DFT results

[MACE-MPA-0 (machine-learned potential)] Ti2Ta3Nb2C7 in R3m: modulus of rigidity (Hill average) = 202.8 GPa, E_Hill = 504.0 GPa, elastic stiffness constant C11 = 583.0 GPa, elastic stiffness constant C12 = 181.4 GPa, elastic stiffness constant C13 = 211.7 GPa, elastic stiffness constant C33 = 559.5 GPa
[MACE-MPA-0 (machine-learned potential)] NbVN2 in P3m1 (remark: doubtful: it relaxed to a cell whose proportions differ from the given one's by over 8%): modulus of rigidity (Hill average) = 36.66 GPa, E_Hill = 102.9 GPa, elastic stiffness constant C11 = 243.6 GPa, elastic stiffness constant C12 = 178.8 GPa, elastic stiffness constant C13 = 139.9 GPa, elastic stiffness constant C33 = 209.5 GPa
[MACE-MPA-0+D3(BJ) (machine-learned potential)] GaLu2InO6 in R3: modulus of rigidity (Hill average) = 67.76 GPa, E_Hill = 178.7 GPa, elastic stiffness constant C11 = 285.0 GPa, elastic stiffness constant C12 = 150.4 GPa, elastic stiffness constant C13 = 108.3 GPa, elastic stiffness constant C33 = 205.8 GPa
[MACE-MPA-0 (machine-learned potential)] CoCuFe4O8 in F-43m: modulus of rigidity (Hill average) = 58.24 GPa, E_Hill = 155.9 GPa, ω_max(Γ) of the simulation cell = 569.1 cm⁻¹, enthalpy of mixing ΔH_mix from the I41/amd end members CuFe2O4 and CoFe2O4 = -8.783 meV atom⁻¹, Poisson's ratio ν_H in the Hill approximation = 0.339, aggregate compressional wave velocity V_P = 6.918 km s⁻¹
[PET-OMat-S+D3(BJ) (machine-learned potential)] Bi2Sb4Se2Te7 in C2/m: modulus of rigidity (Hill average) = 16.40 GPa, E_Hill = 42.74 GPa
[SevenNet-l3i5 (machine-learned potential)] CoPtSi4 in R-3m: modulus of rigidity (Hill average) = 29.76 GPa, E_Hill = 83.83 GPa, elastic stiffness constant C11 = 192.5 GPa, elastic stiffness constant C12 = 123.3 GPa, elastic stiffness constant C13 = 134.7 GPa, elastic stiffness constant C33 = 210.8 GPa
[GGA-PBE] half-Heusler YNiSb: modulus of rigidity (Hill average) = 55.77 GPa, E_Hill = 138.8 GPa, elastic stiffness constant C11 = 185.0 GPa, elastic stiffness constant C12 = 43.48 GPa, elastic stiffness constant C44 = 47.53 GPa, Poisson's ratio ν_H in the Hill approximation = 0.245
[r2SCAN+rVV10] Hf2Se3S in P-3m1: modulus of rigidity (Hill average) = 25.05 GPa, E_Hill = 60.98 GPa, elastic stiffness constant C11 = 133.5 GPa, elastic stiffness constant C12 = 26.44 GPa, elastic stiffness constant C13 = 8.48 GPa, elastic stiffness constant C33 = 36.22 GPa
[SevenNet-l3i5 (machine-learned potential)] Mg4ZnCd2O7 in Cm: modulus of rigidity (Hill average) = 67.18 GPa, E_Hill = 174.5 GPa, ω_max(Γ) of the simulation cell = 551.1 cm⁻¹, enthalpy of mixing ΔH_mix from the C2/m end members Mg4Zn3O7 and Mg4Cd3O7 = 14.29 meV atom⁻¹, Poisson's ratio ν_H in the Hill approximation = 0.299, aggregate compressional wave velocity V_P = 6.590 km s⁻¹
[MACE-MPA-0 (machine-learned potential)] PdS in P42/mmc: modulus of rigidity (Hill average) = 22.31 GPa, E_Hill = 62.27 GPa, elastic stiffness constant C11 = 134.6 GPa, elastic stiffness constant C12 = 48.43 GPa, elastic stiffness constant C13 = 94.40 GPa, elastic stiffness constant C33 = 226.4 GPa
[GGA-PBE] Sb4Se3Te3 in C2/m: modulus of rigidity (Hill average) = 11.34 GPa, E_Hill = 27.49 GPa, Poisson's ratio ν_H in the Hill approximation = 0.212, aggregate compressional wave velocity V_P = 2.327 km s⁻¹, transverse elastic wave velocity in the polycrystal = 1.406 km s⁻¹, elastic-constant Debye temperature T_D = 145.7 K
[PET-OMat-S (machine-learned potential)] SnGeTeSe in P1: modulus of rigidity (Hill average) = 14.91 GPa, E_Hill = 38.20 GPa, ω_max(Γ) of the simulation cell = 164.4 cm⁻¹, enthalpy of mixing ΔH_mix from the Pm end members SnGeTe2 and SnGeSe2 = 10.78 meV atom⁻¹, Poisson's ratio ν_H in the Hill approximation = 0.281, aggregate compressional wave velocity V_P = 2.944 km s⁻¹
[PET-OMat-S (machine-learned potential)] zinc-blende CdTe in F-43m: modulus of rigidity (Hill average) = 12.80 GPa, E_Hill = 34.14 GPa, elastic stiffness constant C11 = 44.24 GPa, elastic stiffness constant C12 = 29.26 GPa, elastic stiffness constant C44 = 18.32 GPa, Poisson's ratio ν_H in the Hill approximation = 0.334 [observed: shear modulus = 14.2 GPa, Young's modulus = 36.5 GPa, C11 = 53.51 GPa (zincblende, 298 K), C12 = 38.3 GPa (cubic, single crystal, 77 K, ultrasonic or resonance frequency), C44 = 19.9 GPa (cubic, single crystal), Poisson's ratio = 0.41 (zincblende)]
[MACE-MPA-0 (machine-learned potential)] Co2Ni2Cu in R-3m: modulus of rigidity (Hill average) = 92.76 GPa, E_Hill = 240.8 GPa, elastic stiffness constant C11 = 352.9 GPa, elastic stiffness constant C12 = 144.8 GPa, elastic stiffness constant C13 = 104.2 GPa, elastic stiffness constant C33 = 377.0 GPa
[SevenNet-0 (machine-learned potential)] VTaC2 in P4/mmm: modulus of rigidity (Hill average) = 106.0 GPa, E_Hill = 287.0 GPa, elastic stiffness constant C11 = 454.9 GPa, elastic stiffness constant C12 = 308.2 GPa, elastic stiffness constant C13 = 166.3 GPa, elastic stiffness constant C33 = 783.5 GPa
[PET-MAD-S 1.6+D3(BJ) (machine-learned potential)] In3PAsSb in P3m1: modulus of rigidity (Hill average) = 23.93 GPa, E_Hill = 62.72 GPa, elastic stiffness constant C11 = 90.07 GPa, elastic stiffness constant C12 = 38.96 GPa, elastic stiffness constant C13 = 33.65 GPa, elastic stiffness constant C33 = 103.4 GPa
[PET-OMat-S (machine-learned potential)] Cs4SnPb3I12 in Pm: modulus of rigidity (Hill average) = 4.37 GPa, E_Hill = 11.32 GPa, ω_max(Γ) of the simulation cell = 121.2 cm⁻¹, enthalpy of mixing ΔH_mix from the Pnma end members CsPbI3 and CsSnI3 = 0.121 meV atom⁻¹, Poisson's ratio ν_H in the Hill approximation = 0.295, aggregate compressional wave velocity V_P = 1.766 km s⁻¹
[PET-OMAD-S (machine-learned potential)] TaNbMo2As8 in Cm: modulus of rigidity (Hill average) = 80.03 GPa, E_Hill = 200.9 GPa, ω_max(Γ) of the simulation cell = 281.6 cm⁻¹, Poisson's ratio ν_H in the Hill approximation = 0.256, aggregate compressional wave velocity V_P = 5.323 km s⁻¹, transverse elastic wave velocity in the polycrystal = 3.050 km s⁻¹
[PET-OMat-S (machine-learned potential)] VMoCo2Ni2 in C2: modulus of rigidity (Hill average) = 81.74 GPa, E_Hill = 218.2 GPa, ω_max(Γ) of the simulation cell = 280.1 cm⁻¹, enthalpy of mixing ΔH_mix from the C2/m end members VMoNi4 and VMoCo4 = 9.429 meV atom⁻¹, Poisson's ratio ν_H in the Hill approximation = 0.335, aggregate compressional wave velocity V_P = 6.051 km s⁻¹
[PET-OMat-S (machine-learned potential)] NbMoN2 in P3m1: modulus of rigidity (Hill average) = 207.1 GPa, E_Hill = 513.3 GPa, elastic stiffness constant C11 = 560.6 GPa, elastic stiffness constant C12 = 202.3 GPa, elastic stiffness constant C13 = 181.6 GPa, elastic stiffness constant C33 = 715.9 GPa
[PET-OMAD-S (machine-learned potential)] GeBiTe2 in R-3m: modulus of rigidity (Hill average) = 18.03 GPa, E_Hill = 48.49 GPa, elastic stiffness constant C11 = 72.16 GPa, elastic stiffness constant C12 = 29.47 GPa, elastic stiffness constant C13 = 49.87 GPa, elastic stiffness constant C33 = 74.62 GPa
[MACE-MPA-0+D3(BJ) (machine-learned potential)] Li4InGa3Se8 in R3m: modulus of rigidity (Hill average) = 13.95 GPa, E_Hill = 37.20 GPa, elastic stiffness constant C11 = 61.65 GPa, elastic stiffness constant C12 = 29.43 GPa, elastic stiffness constant C13 = 21.55 GPa, elastic stiffness constant C33 = 67.16 GPa
[PET-OMAD-S (machine-learned potential)] rock-salt InN: modulus of rigidity (Hill average) = 99.70 GPa, E_Hill = 250.7 GPa, elastic stiffness constant C11 = 270.5 GPa, elastic stiffness constant C12 = 122.7 GPa, elastic stiffness constant C44 = 121.8 GPa, Poisson's ratio ν_H in the Hill approximation = 0.257
[PET-OMAD-S+D3(BJ) (machine-learned potential)] MoSeTe in P63mc: modulus of rigidity (Hill average) = 48.65 GPa, E_Hill = 122.0 GPa, elastic stiffness constant C11 = 176.0 GPa, elastic stiffness constant C12 = 47.57 GPa, elastic stiffness constant C13 = 40.80 GPa, elastic stiffness constant C33 = 138.6 GPa